Computed values

formula & space group & theory & result \\
\hline
UNaFr$_2$Cl$_6$ & Fm$\bar{3}$m & r²SCAN+U & electron DOS effective mass 0.37 m_e; effective conduction band density of states (300 K) 5.7e+18 cm^-3; energy separation to the next conduction band of the same spin 0.04 eV; opposite-spin CB edge relative to the overall CB minimum 0.05 eV; DOS effective mass m*$_{DOS}$ (holes) 24 m_e; effective density of states for holes at T = 300 K 3e+21 cm^-3 \\
Ca$_2$P$_2$Se$_6$ & R$\bar{3}$ & r²SCAN+rVV10 & electron DOS effective mass 3.8 m_e; effective conduction band density of states (300 K) 1.8e+20 cm^-3; energy difference between the first and second conduction bands 0.47 eV; m$_h$* 3.1 m_e; DOS effective mass m*$_{DOS}$ (holes) 8.9 m_e; effective density of states for holes at T = 300 K 6.7e+20 cm^-3 \\
H$_3$OSbF$_6$ & I2$_1$3 & r²SCAN+rVV10 & electron DOS effective mass 0.79 m_e; effective conduction band density of states (300 K) 1.8e+19 cm^-3; energy difference between the first and second conduction bands 0.93 eV; m$_h$* 9.2 m_e; DOS effective mass m*$_{DOS}$ (holes) 6.3 m_e; effective density of states for holes at T = 300 K 4e+20 cm^-3 \\
C16H28Cl2N4NiO8 & P-1 & r²SCAN+rVV10 & electron DOS effective mass 17 m_e; effective conduction band density of states (300 K) 1.7e+21 cm^-3; energy difference between the first and second conduction bands 0.42 eV; DOS effective mass m*$_{DOS}$ (holes) 23 m_e; effective density of states for holes at T = 300 K 2.8e+21 cm^-3; energy separation ΔE to the next valence band 0.35 eV \\
TiSr$_3$O$_5$ & I4/mcm & r2SCAN & electron DOS effective mass 2.3 m_e; effective conduction band density of states (300 K) 8.5e+19 cm^-3; energy difference between the first and second conduction bands 0.28 eV; m$_h$* 1.9 m_e; DOS effective mass m*$_{DOS}$ (holes) 11 m_e; effective density of states for holes at T = 300 K 9.7e+20 cm^-3 \\
NbBa$_2$SbO$_6$ & Pmmn & r2SCAN & electron DOS effective mass 1.2 m_e; effective conduction band density of states (300 K) 3.5e+19 cm^-3; energy difference between the first and second conduction bands 0.20 eV; m$_h$* 0.78 m_e; DOS effective mass m*$_{DOS}$ (holes) 0.81 m_e; effective density of states for holes at T = 300 K 1.8e+19 cm^-3 \\
VRuAs & F-43m & r2SCAN & electron DOS effective mass 1.1 m_e; effective conduction band density of states (300 K) 2.8e+19 cm^-3; energy difference between the first and second conduction bands 1.01 eV; m$_h$* 0.78 m_e; DOS effective mass m*$_{DOS}$ (holes) 3.1 m_e; effective density of states for holes at T = 300 K 1.4e+20 cm^-3 \\
VCuK$_2$Se$_4$ & Fddd & r²SCAN+rVV10 & electron DOS effective mass 4.0 m_e; effective conduction band density of states (300 K) 2e+20 cm^-3; energy difference between the first and second conduction bands 0.00 eV; m$_h$* 1.5 m_e; DOS effective mass m*$_{DOS}$ (holes) 3.4 m_e; effective density of states for holes at T = 300 K 1.6e+20 cm^-3 \\
CeLaK$_2$Te$_4$ & P2/m & r²SCAN+rVV10 & electron DOS effective mass 15 m_e; effective conduction band density of states (300 K) 1.5e+21 cm^-3; energy separation to the next conduction band of the same spin 0.00 eV; DOS effective mass m*$_{DOS}$ (holes) 25 m_e; effective density of states for holes at T = 300 K 3.1e+21 cm^-3; E(VB) − E(VB−1) in the spin channel of the valence-band maximum 0.80 eV \\
YbAgMo2O8 & I-4 & r2SCAN & electron DOS effective mass 18 m_e; effective conduction band density of states (300 K) 1.9e+21 cm^-3; energy separation to the next conduction band of the same spin 2.21 eV; opposite-spin CB edge relative to the overall CB minimum 2.21 eV; m$_h$* 11 m_e; DOS effective mass m*$_{DOS}$ (holes) 12 m_e \\
Na$_3$H$_2$F & P$\bar{3}$m1 & r2SCAN & electron DOS effective mass 0.57 m_e; effective conduction band density of states (300 K) 1.1e+19 cm^-3; energy difference between the first and second conduction bands 3.63 eV; m$_h$* 3.6 m_e; DOS effective mass m*$_{DOS}$ (holes) 13 m_e; effective density of states for holes at T = 300 K 1.1e+21 cm^-3 \\
PdBaP$_2$O$_7$ & Pnma & r2SCAN & electron DOS effective mass 10 m_e; effective conduction band density of states (300 K) 8e+20 cm^-3; energy difference between the first and second conduction bands 0.00 eV; m$_h$* 1.1 m_e; DOS effective mass m*$_{DOS}$ (holes) 6.2 m_e; effective density of states for holes at T = 300 K 3.8e+20 cm^-3 \\
U$_2$CaO$_7$ & R$\bar{3}$m & r2SCAN & electron DOS effective mass 14 m_e; effective conduction band density of states (300 K) 1.3e+21 cm^-3; energy difference between the first and second conduction bands 0.00 eV; m$_h$* 2.5 m_e; DOS effective mass m*$_{DOS}$ (holes) 9.7 m_e; effective density of states for holes at T = 300 K 7.6e+20 cm^-3 \\
C$_{10}$H$_8$Cl$_2$CuN$_2$ & P$\bar{1}$ & r²SCAN+rVV10 & electron DOS effective mass 7.4 m_e; effective conduction band density of states (300 K) 5.1e+20 cm^-3; energy separation to the next conduction band of the same spin 0.00 eV; opposite-spin CB edge relative to the overall CB minimum 0.51 eV; m$_h$* 4.7 m_e; DOS effective mass m*$_{DOS}$ (holes) 4.0 m_e \\
WNaKO$_2$F$_4$ & P4/nmm & r2SCAN & electron DOS effective mass 15 m_e; effective conduction band density of states (300 K) 1.5e+21 cm^-3; energy difference between the first and second conduction bands 0.00 eV; m$_h$* 6.3 m_e; DOS effective mass m*$_{DOS}$ (holes) 10 m_e; effective density of states for holes at T = 300 K 8.1e+20 cm^-3 \\
Ga$_2$ZnS$_4$ & R$\bar{3}$m & r²SCAN+rVV10 & electron DOS effective mass 0.23 m_e; effective conduction band density of states (300 K) 2.7e+18 cm^-3; energy difference between the first and second conduction bands 0.50 eV; m$_h$* 0.99 m_e; DOS effective mass m*$_{DOS}$ (holes) 7.4 m_e; effective density of states for holes at T = 300 K 5.1e+20 cm^-3 \\
Sr$_2$CN$_2$F$_2$ & P$\bar{3}$m1 & r2SCAN & electron DOS effective mass 0.63 m_e; effective conduction band density of states (300 K) 1.2e+19 cm^-3; energy difference between the first and second conduction bands 1.49 eV; m$_h$* 16 m_e; DOS effective mass m*$_{DOS}$ (holes) 24 m_e; effective density of states for holes at T = 300 K 3e+21 cm^-3 \\
CaBiF5 & C2/c & r2SCAN & electron DOS effective mass 5.4 m_e; effective conduction band density of states (300 K) 3.1e+20 cm^-3; energy difference between the first and second conduction bands 1.14 eV; m$_h$* 1.4 m_e; DOS effective mass m*$_{DOS}$ (holes) 2.1 m_e; effective density of states for holes at T = 300 K 7.6e+19 cm^-3 \\
Na3GaRh2O6 & C2/m & r2SCAN & electron DOS effective mass 3.8 m_e; effective conduction band density of states (300 K) 1.8e+20 cm^-3; energy difference between the first and second conduction bands 0.38 eV; m$_h$* 6.2 m_e; DOS effective mass m*$_{DOS}$ (holes) 17 m_e; effective density of states for holes at T = 300 K 1.7e+21 cm^-3 \\
HfAgCsCl$_6$ & P$\bar{3}$1c & r²SCAN+rVV10 & electron DOS effective mass 4.6 m_e; effective conduction band density of states (300 K) 2.5e+20 cm^-3; energy difference between the first and second conduction bands 0.00 eV; m$_h$* 21 m_e; DOS effective mass m*$_{DOS}$ (holes) 18 m_e; effective density of states for holes at T = 300 K 1.9e+21 cm^-3 \\
Cr$_2$NiSrO$_8$ & R$\bar{3}$ & r²SCAN+U & electron DOS effective mass 13 m_e; effective conduction band density of states (300 K) 1.2e+21 cm^-3; energy separation to the next conduction band of the same spin 0.00 eV; opposite-spin CB edge relative to the overall CB minimum 0.02 eV; m$_h$* 4.2 m_e; DOS effective mass m*$_{DOS}$ (holes) 9.0 m_e \\
C$_8$H$_{14}$O$_6$ & P2$_1$ & r²SCAN+rVV10 & electron DOS effective mass 16 m_e; effective conduction band density of states (300 K) 1.6e+21 cm^-3; energy difference between the first and second conduction bands 0.00 eV; m$_h$* 4.7 m_e; DOS effective mass m*$_{DOS}$ (holes) 4.6 m_e; effective density of states for holes at T = 300 K 2.5e+20 cm^-3 \\
C$_{14}$H$_{12}$CuN$_2$O$_8$S$_2$ & P$\bar{1}$ & r²SCAN+rVV10 & electron DOS effective mass 14 m_e; effective conduction band density of states (300 K) 1.3e+21 cm^-3; energy separation to the next conduction band of the same spin 1.38 eV; opposite-spin CB edge relative to the overall CB minimum 1.40 eV; m$_h$* 12 m_e; DOS effective mass m*$_{DOS}$ (holes) 5.5 m_e \\
CaTl$_2$O$_4$ & Cmcm & r2SCAN & electron DOS effective mass 0.21 m_e; effective conduction band density of states (300 K) 2.5e+18 cm^-3; energy difference between the first and second conduction bands 2.04 eV; m$_h$* 1.3 m_e; DOS effective mass m*$_{DOS}$ (holes) 1.3 m_e; effective density of states for holes at T = 300 K 3.8e+19 cm^-3 \\